Relaxed structures from a DFT study of Ru substituting for Al at the Σ3 (112)[1-10] symmetric tilt grain boundary in L12 Al3Sc

They can include metastable forms and reference structures, such as a clean host or a free molecule. Learned potentials proposed many of the starting structures, and made any amorphous part.

A periodic cell (Al179RuSc60), relaxed in r2SCAN with the first 40 atoms held:
240
Lattice="11.5587 7.0782 0 -11.5587 7.0782 0 0 0 25.6101" pbc="T T T"
Sc 0 2.244 0.125
Sc 0 9.322 0.125
Al -7.167 4.613 0.354
Al -4.392 4.613 0.354
Al 4.392 4.613 0.354
Al 7.167 4.613 0.354
Al -1.486 4.699 0.416
Al 1.485 4.699 0.416
Al -1.486 11.777 0.416
Al 1.485 11.777 0.416
Sc -2.957 2.21 0.86
Sc 2.957 2.21 0.86
Al -5.78 9.195 0.866
Al 5.779 9.195 0.866
Sc -2.957 9.288 0.86
Sc 2.957 9.288 0.86
Al -10.169 7.025 1.826
Al -1.39 7.025 1.826
Al 1.39 7.025 1.826
Al 10.169 7.025 1.826
Al -7.186 6.944 1.862
Al -4.374 6.944 1.862
Al 4.373 6.943 1.862
Al 7.185 6.943 1.862
Al -5.78 4.835 23.697
Sc -2.883 4.805 23.654
Sc 2.883 4.805 23.654
Al 5.779 4.835 23.697
Sc -2.883 11.883 23.654
Sc 2.883 11.883 23.654
Al 0 4.733 23.753
Al 0 11.811 23.753
Al -9.997 7.127 24.718
Al -1.562 7.127 24.718
Al 1.562 7.127 24.718
Al 9.997 7.127 24.718
Al -7.208 7.172 24.718
Al -4.351 7.172 24.718
Al 4.351 7.172 24.718
Al 7.208 7.172 24.718
Al -2.9 4.565 2.746
Al 2.902 4.565 2.746
Al -2.899 11.644 2.747
Al 2.902 11.644 2.747
Sc -5.779 4.556 2.776
Sc 0.001 4.612 2.779
Sc 5.78 4.557 2.776
Sc 0.002 11.689 2.779
Al -1.423 2.215 3.413
Al 1.424 2.216 3.414
Al -1.423 9.291 3.412
Al 1.425 9.293 3.414
Al -7.226 9.273 3.477
Al -4.337 9.272 3.473
Al 4.338 9.271 3.473
Al 7.227 9.274 3.478
Al -5.779 6.949 4.357
Al 5.78 6.949 4.358
Sc -8.674 6.96 4.364
Sc -2.883 6.956 4.358
Al 0.001 6.972 4.354
Sc 2.885 6.955 4.358
Sc 8.677 6.961 4.365
Al 0.001 14.055 4.355
Al -7.222 4.599 5.23
Al -4.329 4.597 5.229
Al -1.445 4.608 5.228
Al 1.449 4.607 5.227
Al 4.333 4.597 5.231
Al 7.226 4.599 5.229
Al -1.443 11.691 5.225
Al 1.447 11.69 5.224
Al -2.873 2.244 6
Sc 0.001 2.248 5.985
Al 2.876 2.244 6.001
Sc -5.78 9.298 6.001
Al -2.881 9.315 5.988
Sc 0.001 9.32 5.977
Al 2.883 9.317 5.988
Sc 5.781 9.298 6.001
Al -7.22 6.926 6.862
Al -4.32 6.932 6.864
Al -1.438 6.945 6.88
Al 1.441 6.943 6.879
Al 4.323 6.931 6.864
Al 7.223 6.928 6.861
Al -10.109 6.969 6.882
Al 10.112 6.971 6.883
Al 0.003 4.604 7.748
Al 0.002 11.673 7.746
Al -5.776 4.565 7.754
Sc -2.886 4.584 7.777
Sc 2.892 4.584 7.779
Al 5.78 4.564 7.758
Sc -2.891 11.665 7.762
Sc 2.895 11.664 7.762
Al -7.234 9.269 8.463
Al -4.319 9.271 8.47
Al -1.432 9.296 8.476
Al 1.436 9.297 8.476
Al 4.32 9.27 8.469
Al 7.236 9.271 8.463
Al -1.364 2.261 8.585
Al 1.367 2.261 8.584
Sc -5.765 6.923 9.342
Sc 5.765 6.924 9.341
Al -8.643 6.921 9.372
Al -2.885 6.91 9.399
Sc 0.002 6.948 9.416
Al 2.888 6.907 9.402
Al 8.644 6.922 9.372
Sc 0.001 14.028 9.384
Al -1.37 4.513 10.425
Al 1.377 4.514 10.431
Al -1.51 11.776 10.394
Al 1.511 11.775 10.394
Al -7.186 4.638 10.483
Al -4.321 4.649 10.506
Al 4.323 4.647 10.515
Al 7.188 4.638 10.48
Sc -2.929 2.231 10.843
Sc 2.93 2.229 10.843
Sc -2.874 9.327 10.845
Sc 2.877 9.327 10.846
Al -5.767 9.303 10.887
Al 5.769 9.304 10.888
Al 0.001 9.409 10.948
Ru 0 2.226 10.953
Al -7.234 6.971 11.912
Al -4.358 6.979 11.922
Al -1.577 6.984 11.908
Al 1.577 6.985 11.909
Al 4.358 6.979 11.924
Al 7.233 6.969 11.909
Al -10.095 7.098 11.868
Al 10.095 7.096 11.867
Sc 0.001 11.893 12.941
Al -1.394 2.429 13.126
Al 1.395 2.434 13.125
Sc 0 4.911 13.082
Al -1.484 9.448 13.214
Al 1.486 9.45 13.217
Al -7.166 9.546 13.15
Al -4.385 9.547 13.156
Al 4.387 9.549 13.156
Al 7.167 9.544 13.151
Sc -2.946 11.96 13.648
Sc -2.968 4.873 13.673
Sc 2.966 4.873 13.672
Al -5.79 4.971 13.67
Al 5.788 4.97 13.663
Sc 2.945 11.961 13.651
Al -1.395 7.149 14.642
Al 1.396 7.149 14.642
Al -10.162 7.177 14.611
Al 10.161 7.177 14.61
Al -7.189 7.224 14.663
Al -4.38 7.223 14.669
Al 4.381 7.222 14.67
Al 7.19 7.222 14.663
Al -2.883 2.504 15.505
Al 2.882 2.503 15.506
Al -2.9 9.597 15.546
Al 2.898 9.597 15.548
Sc -0.001 2.478 15.587
Sc -5.784 9.608 15.576
Sc -0.001 9.557 15.584
Sc 5.784 9.607 15.576
Al -1.424 4.871 16.212
Al 1.422 4.872 16.211
Al -1.419 11.959 16.199
Al 1.418 11.96 16.199
Al -7.226 4.89 16.273
Al -4.332 4.882 16.277
Al 4.33 4.882 16.277
Al 7.226 4.89 16.27
Al -0.001 0.109 17.149
Sc -8.68 7.208 17.154
Al -5.784 7.205 17.155
Sc -2.889 7.203 17.164
Al -0.001 7.186 17.158
Sc 2.887 7.202 17.166
Al 5.784 7.204 17.155
Sc 8.678 7.207 17.153
Al -1.449 2.472 18.021
Al 1.446 2.471 18.021
Al -1.447 9.548 18.026
Al 1.444 9.547 18.027
Al -7.233 9.556 18.025
Al -4.336 9.557 18.029
Al 4.333 9.558 18.029
Al 7.23 9.557 18.027
Al -2.882 4.835 18.794
Sc -0.001 4.832 18.783
Al 2.88 4.836 18.794
Sc -5.779 4.851 18.802
Sc 5.778 4.851 18.801
Al -2.883 11.913 18.787
Sc 0 11.91 18.777
Al 2.88 11.915 18.787
Al -10.121 7.199 19.671
Al -7.234 7.213 19.661
Al -4.33 7.213 19.664
Al -1.44 7.201 19.674
Al 1.438 7.199 19.674
Al 4.329 7.212 19.664
Al 7.232 7.213 19.661
Al 10.118 7.2 19.67
Al -0.001 2.468 20.55
Sc -2.894 2.477 20.569
Sc 2.891 2.476 20.569
Al -0.001 9.548 20.555
Al -5.782 9.571 20.551
Sc -2.896 9.556 20.568
Sc 2.893 9.555 20.569
Al 5.78 9.572 20.552
Al -1.432 4.841 21.284
Al 1.431 4.842 21.283
Al -7.229 4.866 21.276
Al -4.331 4.865 21.276
Al 4.33 4.865 21.277
Al 7.229 4.867 21.273
Al -1.433 11.919 21.282
Al 1.431 11.921 21.281
Sc -5.78 7.212 22.14
Sc 5.78 7.212 22.14
Sc -0.001 0.102 22.209
Al -8.656 7.206 22.189
Al -2.904 7.208 22.189
Sc 0 7.181 22.212
Al 2.903 7.207 22.19
Al 8.655 7.207 22.188
Al -1.494 2.385 23.178
Al 1.492 2.385 23.178
Al -1.495 9.463 23.179
Al 1.492 9.463 23.179
Al -7.201 9.495 23.289
Al -4.361 9.497 23.288
Al 4.358 9.495 23.29
Al 7.198 9.497 23.288

A periodic cell (Al179RuSc60), relaxed in r2SCAN with the first 40 atoms held:
240
Lattice="11.5587 7.0782 0 -11.5587 7.0782 0 0 0 25.6101" pbc="T T T"
Sc 0 2.244 0.125
Sc 0 9.322 0.125
Al -7.167 4.613 0.354
Al -4.392 4.613 0.354
Al 4.392 4.613 0.354
Al 7.167 4.613 0.354
Al -1.486 4.699 0.416
Al 1.485 4.699 0.416
Al -1.486 11.777 0.416
Al 1.485 11.777 0.416
Sc -2.957 2.21 0.86
Sc 2.957 2.21 0.86
Al -5.78 9.195 0.866
Al 5.779 9.195 0.866
Sc -2.957 9.288 0.86
Sc 2.957 9.288 0.86
Al -10.169 7.025 1.826
Al -1.39 7.025 1.826
Al 1.39 7.025 1.826
Al 10.169 7.025 1.826
Al -7.186 6.944 1.862
Al -4.374 6.944 1.862
Al 4.373 6.943 1.862
Al 7.185 6.943 1.862
Al -5.78 4.835 23.697
Sc -2.883 4.805 23.654
Sc 2.883 4.805 23.654
Al 5.779 4.835 23.697
Sc -2.883 11.883 23.654
Sc 2.883 11.883 23.654
Al 0 4.733 23.753
Al 0 11.811 23.753
Al -9.997 7.127 24.718
Al -1.562 7.127 24.718
Al 1.562 7.127 24.718
Al 9.997 7.127 24.718
Al -7.208 7.172 24.718
Al -4.351 7.172 24.718
Al 4.351 7.172 24.718
Al 7.208 7.172 24.718
Al -2.901 4.565 2.746
Al 2.9 4.566 2.749
Al -2.899 11.642 2.748
Al 2.901 11.643 2.745
Sc -5.78 4.555 2.777
Sc -0.002 4.609 2.779
Sc 5.779 4.556 2.78
Sc 0.001 11.688 2.779
Al -1.427 2.212 3.415
Al 1.42 2.214 3.414
Al -1.42 9.289 3.415
Al 1.424 9.291 3.416
Al -7.225 9.271 3.475
Al -4.335 9.272 3.476
Al 4.333 9.27 3.476
Al 7.222 9.271 3.475
Al -5.781 6.949 4.357
Al 5.778 6.949 4.361
Sc -8.678 6.953 4.358
Sc -2.884 6.954 4.36
Al 0.002 6.969 4.361
Sc 2.884 6.954 4.375
Sc 8.674 6.955 4.363
Al -0.002 14.048 4.356
Al -7.227 4.598 5.229
Al -4.334 4.596 5.231
Al -1.445 4.61 5.229
Al 1.443 4.607 5.228
Al 4.332 4.596 5.239
Al 7.227 4.596 5.235
Al -1.442 11.686 5.228
Al 1.446 11.684 5.226
Al -2.886 2.24 5.991
Sc -0.006 2.241 5.98
Al 2.876 2.242 5.989
Sc -5.78 9.297 6
Al -2.878 9.316 5.991
Sc 0.005 9.317 5.988
Al 2.885 9.322 5.994
Sc 5.777 9.299 6
Al -10.124 6.948 6.875
Al -7.238 6.934 6.865
Al -4.329 6.933 6.866
Al -1.438 6.948 6.879
Al 1.438 6.942 6.888
Al 4.322 6.934 6.888
Al 7.228 6.934 6.87
Al 10.117 6.948 6.876
Al -5.786 4.573 7.752
Sc -2.903 4.587 7.776
Al -0.002 4.605 7.757
Sc 2.896 4.589 7.786
Al 5.779 4.557 7.772
Sc -2.891 11.665 7.778
Al 0 11.677 7.757
Sc 2.891 11.667 7.772
Al -1.44 2.227 8.482
Al 1.424 2.229 8.479
Al -7.241 9.266 8.455
Al -4.323 9.269 8.463
Al -1.425 9.298 8.483
Al 1.442 9.295 8.493
Al 4.331 9.285 8.47
Al 7.212 9.28 8.487
Sc -5.787 6.928 9.346
Sc 5.783 6.915 9.343
Al -8.666 6.933 9.389
Al -2.904 6.935 9.386
Al 8.644 6.931 9.408
Sc 0.014 6.966 9.431
Sc -0.015 14.046 9.414
Al 2.96 6.905 9.496
Al -1.496 4.685 10.38
Al 1.464 4.67 10.369
Al -1.484 11.754 10.385
Al 1.494 11.763 10.393
Al -7.187 4.629 10.515
Al -4.372 4.634 10.511
Al 7.225 4.662 10.52
Sc 2.879 2.269 10.834
Al 4.294 4.774 10.755
Sc -2.888 9.336 10.838
Sc -2.884 2.259 10.853
Al -0.009 2.334 10.946
Al 5.752 9.235 10.898
Al -5.794 9.344 10.863
Sc 2.874 9.336 10.87
Al 0.001 9.401 10.96
Al -10.012 7.029 11.912
Al -7.214 6.984 11.916
Al -4.371 6.983 11.92
Al -1.59 7.028 11.916
Al 9.962 7.021 11.927
Ru 4.404 7.062 11.909
Al 1.766 6.961 11.956
Al 7.085 7.032 11.951
Sc -0.005 4.845 12.926
Sc -0.008 11.922 12.948
Al 4.383 9.433 13.147
Al -7.182 9.554 13.133
Al -4.408 9.597 13.127
Al -1.484 2.389 13.222
Al 1.478 2.373 13.209
Al -1.497 9.467 13.216
Al 1.452 9.451 13.224
Al 7.188 9.565 13.169
Al 5.751 5.122 13.442
Sc 2.939 4.877 13.643
Al -5.773 4.954 13.648
Sc 2.971 11.919 13.633
Sc -2.954 4.886 13.674
Sc -2.958 11.977 13.669
Al -10.162 7.131 14.623
Al -1.396 7.15 14.632
Al 1.376 7.14 14.642
Al 4.363 7.224 14.554
Al 10.18 7.152 14.64
Al -7.185 7.227 14.654
Al -4.381 7.244 14.659
Al 7.218 7.255 14.686
Al 2.902 2.523 15.539
Al -2.917 9.617 15.539
Al 2.909 9.588 15.535
Sc -5.787 9.651 15.546
Al -2.886 2.533 15.56
Sc 0.014 2.48 15.582
Sc -0.011 9.553 15.583
Sc 5.791 9.626 15.585
Al -1.415 4.876 16.215
Al 1.428 4.87 16.218
Al 4.341 4.918 16.243
Al 1.429 11.943 16.195
Al -1.419 11.956 16.215
Al -7.223 4.892 16.262
Al -4.333 4.904 16.274
Al 7.223 4.915 16.27
Al -5.781 7.22 17.142
Sc 2.891 7.206 17.143
Al 5.783 7.214 17.13
Al 0.007 0.109 17.151
Sc -8.672 7.204 17.154
Sc -2.886 7.214 17.154
Al 0.002 7.186 17.154
Sc 8.685 7.212 17.172
Al -1.439 2.475 18.027
Al 1.45 2.472 18.024
Al 1.45 9.545 18.022
Al -7.223 9.565 18.017
Al -4.339 9.566 18.021
Al -1.448 9.553 18.025
Al 4.333 9.558 18.024
Al 7.228 9.562 18.037
Al -2.88 4.842 18.79
Sc 0.002 4.834 18.784
Al 2.885 4.841 18.782
Sc -5.778 4.858 18.796
Sc 5.78 4.862 18.793
Al -2.881 11.915 18.789
Sc 0.006 11.91 18.775
Al 2.885 11.916 18.784
Al -10.115 7.2 19.671
Al -7.23 7.217 19.657
Al -4.327 7.22 19.658
Al -1.44 7.203 19.671
Al 1.443 7.201 19.667
Al 4.328 7.216 19.657
Al 7.232 7.217 19.662
Al 10.124 7.202 19.674
Al -5.779 9.577 20.547
Sc -2.892 2.481 20.571
Al 0.003 2.471 20.554
Sc 2.895 2.48 20.564
Al 0.002 9.548 20.55
Sc -2.893 9.558 20.567
Sc 2.896 9.557 20.567
Al 5.78 9.577 20.553
Al -1.431 4.844 21.283
Al 1.435 4.844 21.28
Al -7.228 4.869 21.274
Al -4.328 4.872 21.272
Al 4.33 4.868 21.272
Al 7.23 4.869 21.272
Al -1.43 11.92 21.282
Al 1.434 11.922 21.28
Sc -5.778 7.215 22.138
Sc 5.78 7.214 22.139
Sc 0.002 0.102 22.21
Al -8.655 7.208 22.188
Al -2.902 7.209 22.188
Sc 0.002 7.182 22.208
Al 2.904 7.207 22.186
Al 8.656 7.208 22.188
Al -1.493 2.385 23.178
Al 1.495 2.385 23.177
Al -1.493 9.463 23.177
Al 1.493 9.463 23.176
Al -7.2 9.496 23.287
Al -4.36 9.498 23.287
Al 4.359 9.496 23.292
Al 7.198 9.496 23.291

A periodic cell (Al179RuSc60), relaxed in r2SCAN with the first 40 atoms held:
240
Lattice="11.5587 7.0782 0 -11.5587 7.0782 0 0 0 25.6101" pbc="T T T"
Sc 0 2.244 0.125
Sc 0 9.322 0.125
Al -7.167 4.613 0.354
Al -4.392 4.613 0.354
Al 4.392 4.613 0.354
Al 7.167 4.613 0.354
Al -1.486 4.699 0.416
Al 1.485 4.699 0.416
Al -1.486 11.777 0.416
Al 1.485 11.777 0.416
Sc -2.957 2.21 0.86
Sc 2.957 2.21 0.86
Al -5.78 9.195 0.866
Al 5.779 9.195 0.866
Sc -2.957 9.288 0.86
Sc 2.957 9.288 0.86
Al -10.169 7.025 1.826
Al -1.39 7.025 1.826
Al 1.39 7.025 1.826
Al 10.169 7.025 1.826
Al -7.186 6.944 1.862
Al -4.374 6.944 1.862
Al 4.373 6.943 1.862
Al 7.185 6.943 1.862
Al -5.78 4.835 23.697
Sc -2.883 4.805 23.654
Sc 2.883 4.805 23.654
Al 5.779 4.835 23.697
Sc -2.883 11.883 23.654
Sc 2.883 11.883 23.654
Al 0 4.733 23.753
Al 0 11.811 23.753
Al -9.997 7.127 24.718
Al -1.562 7.127 24.718
Al 1.562 7.127 24.718
Al 9.997 7.127 24.718
Al -7.208 7.172 24.718
Al -4.351 7.172 24.718
Al 4.351 7.172 24.718
Al 7.208 7.172 24.718
Al -2.9 4.572 2.747
Al 2.9 4.571 2.745
Al -2.901 11.648 2.747
Al 2.901 11.649 2.747
Sc -5.78 4.563 2.78
Sc 0 4.615 2.779
Sc 5.779 4.561 2.78
Sc 0 11.692 2.78
Al -1.424 2.218 3.41
Al 1.422 2.219 3.412
Al -1.426 9.296 3.412
Al 1.421 9.298 3.412
Al -7.224 9.277 3.474
Al -4.338 9.277 3.475
Al 4.334 9.278 3.473
Al 7.222 9.279 3.474
Sc -8.674 6.964 4.363
Al -5.781 6.959 4.362
Sc -2.887 6.965 4.364
Al -0.002 6.981 4.353
Sc 2.882 6.964 4.357
Al 5.778 6.961 4.356
Sc 8.674 6.964 4.36
Al 0 14.058 4.354
Al -7.226 4.61 5.235
Al -4.335 4.611 5.233
Al -1.447 4.619 5.224
Al 1.443 4.619 5.223
Al 4.332 4.609 5.23
Al 7.225 4.608 5.23
Al -1.446 11.697 5.226
Al 1.445 11.697 5.226
Al -2.883 2.252 5.989
Sc -0.001 2.254 5.978
Al 2.881 2.252 5.993
Sc -5.783 9.312 6.005
Al -2.887 9.329 5.995
Sc -0.004 9.332 5.979
Al 2.88 9.331 5.991
Sc 5.778 9.315 6.003
Al -10.119 6.964 6.874
Al -7.231 6.952 6.877
Al -4.334 6.952 6.877
Al -1.441 6.963 6.872
Al 1.439 6.965 6.87
Al 4.325 6.953 6.86
Al 7.229 6.95 6.862
Al 10.116 6.965 6.87
Al -0.004 4.615 7.749
Al -0.002 11.693 7.748
Al -5.783 4.593 7.766
Sc -2.895 4.607 7.769
Sc 2.89 4.606 7.762
Al 5.774 4.589 7.756
Sc -2.899 11.682 7.772
Sc 2.892 11.689 7.775
Al -1.435 2.244 8.48
Al 1.431 2.244 8.484
Al -7.231 9.297 8.488
Al -4.344 9.295 8.487
Al -1.438 9.317 8.481
Al 1.431 9.323 8.482
Al 4.326 9.298 8.474
Al 7.226 9.298 8.474
Sc 5.781 6.95 9.336
Al -8.66 6.95 9.419
Sc -5.789 6.95 9.375
Al -2.908 6.951 9.397
Sc 0.001 6.981 9.406
Al 2.904 6.952 9.384
Al 8.653 6.952 9.388
Sc -0.009 14.06 9.394
Al -1.5 4.695 10.379
Al 1.491 4.696 10.373
Al -1.496 11.775 10.377
Al 1.488 11.779 10.373
Al -7.211 4.681 10.525
Al -4.362 4.662 10.507
Al 4.358 4.66 10.454
Al 7.192 4.662 10.502
Sc -2.894 2.274 10.848
Al -0.013 2.349 10.941
Sc 2.876 2.284 10.863
Al -5.812 9.33 10.932
Al 5.774 9.316 10.895
Sc -2.887 9.353 10.852
Al 0.001 9.425 10.95
Sc 2.884 9.355 10.854
Al -10.038 7.046 11.902
Al -4.334 6.991 11.918
Al -1.549 7.033 11.91
Al 1.567 7.028 11.913
Al 4.361 6.97 11.914
Al 7.205 6.989 11.92
Al 10.001 7.035 11.91
Al -7.202 6.982 12.057
Sc 0 4.837 12.934
Sc 0.004 11.913 12.928
Al -1.489 2.384 13.22
Al 1.457 2.382 13.222
Al 1.486 9.44 13.224
Al -1.485 9.46 13.217
Al -4.383 9.569 13.162
Al 4.403 9.572 13.159
Al 7.153 9.572 13.155
Al -7.21 9.333 13.257
Sc 2.98 4.832 13.641
Sc 2.939 11.963 13.641
Sc -2.968 4.889 13.673
Al 5.79 4.943 13.674
Sc -2.944 11.956 13.666
Al -5.823 5.057 13.777
Al -1.38 7.135 14.628
Al 1.392 7.111 14.62
Al 10.228 7.128 14.621
Al -10.005 7.16 14.623
Al -4.556 7.222 14.646
Al 4.373 7.217 14.649
Ru -7.21 7.148 14.726
Al 7.199 7.223 14.662
Al 2.942 2.389 15.528
Al -2.904 2.516 15.549
Al -2.907 9.581 15.537
Sc -0.001 2.461 15.585
Sc -0.002 9.539 15.581
Sc -5.761 9.635 15.589
Al 2.906 9.611 15.554
Sc 5.782 9.599 15.589
Al 1.435 4.84 16.188
Al -7.221 4.944 16.222
Al -1.424 4.862 16.205
Al -1.426 11.929 16.215
Al 1.407 11.946 16.203
Al -4.33 4.873 16.285
Al 4.326 4.865 16.268
Al 7.232 4.891 16.276
Al 0.011 0.091 17.145
Al -5.837 7.18 17.062
Sc -2.904 7.191 17.135
Al 0.001 7.165 17.142
Sc 2.889 7.189 17.148
Sc -8.685 7.185 17.202
Al 5.787 7.193 17.151
Sc 8.69 7.196 17.151
Al -1.441 2.458 18.026
Al 1.458 2.456 18.02
Al -4.341 9.538 18.029
Al -1.452 9.53 18.02
Al 1.437 9.527 18.024
Al 4.339 9.545 18.031
Al 7.232 9.548 18.032
Al -7.227 9.555 18.041
Sc -5.776 4.838 18.808
Al -2.877 4.827 18.787
Sc 0.01 4.814 18.769
Al 2.888 4.83 18.795
Sc 5.782 4.843 18.802
Al -2.88 11.905 18.788
Sc 0.001 11.893 18.778
Al 2.887 11.89 18.781
Al -4.327 7.2 19.65
Al -10.118 7.187 19.681
Al -7.219 7.206 19.657
Al -1.44 7.187 19.662
Al 1.44 7.187 19.666
Al 4.33 7.204 19.658
Al 7.236 7.204 19.661
Al 10.121 7.188 19.67
Al -0.003 9.534 20.546
Sc -2.89 2.469 20.569
Al 0.001 2.462 20.553
Sc 2.895 2.472 20.573
Sc -2.895 9.546 20.562
Sc 2.892 9.547 20.561
Al -5.779 9.571 20.557
Al 5.783 9.566 20.557
Al -1.431 4.836 21.279
Al 1.432 4.836 21.28
Al -7.227 4.858 21.275
Al -4.327 4.858 21.275
Al 4.333 4.862 21.279
Al 7.231 4.86 21.274
Al -1.433 11.91 21.282
Al 1.429 11.908 21.283
Sc -5.776 7.207 22.131
Sc 5.784 7.207 22.14
Sc 0 0.096 22.211
Al -8.653 7.204 22.192
Al -2.902 7.201 22.182
Sc 0.001 7.175 22.208
Al 2.903 7.203 22.185
Al 8.658 7.202 22.186
Al -1.492 2.383 23.176
Al 1.493 2.383 23.179
Al -1.496 9.46 23.174
Al 1.492 9.461 23.174
Al -7.197 9.494 23.285
Al -4.36 9.495 23.282
Al 4.358 9.494 23.283
Al 7.201 9.495 23.286
